First-principles data

Ta2V3Ru in R-3m was studied in r²SCAN+rVV10, where its bulk modulus K equals 241 GPa.

Within r²SCAN+rVV10, SrAu2 in Imma is found to have a bulk modulus K of 68 GPa.

Within r2SCAN, MoAs2 in C2/m is found to have a bulk modulus K of 150 GPa.

Y3ZrO6 in R-3 was studied in r²SCAN+rVV10, where its bulk modulus K equals 156 GPa.

V2GeN in P63/mmc was studied in r2SCAN, where its bulk modulus K equals 160 GPa.

K2EuWO4(PO4) in Ibca was studied in r2SCAN, where its bulk modulus K equals 53 GPa.

Pd3In7 in Im-3m was studied in r2SCAN, where its bulk modulus K equals 86 GPa.

Within r²SCAN+U, Li2Ni3AlO6 in C2 is found to have a bulk modulus K of 165 GPa.

Ba6Zn2Ga in I4/mmm was studied in r²SCAN+rVV10, where its bulk modulus K equals 16 GPa.

Within r2SCAN, Sc2Ti3Ge4 in Pnma is found to have a bulk modulus K of 116 GPa.

Dy2SbSe in Pmmn was studied in r2SCAN, where its bulk modulus K equals 74 GPa.

CaLaCu3 in Cmcm was studied in r2SCAN, where its bulk modulus K equals 52 GPa.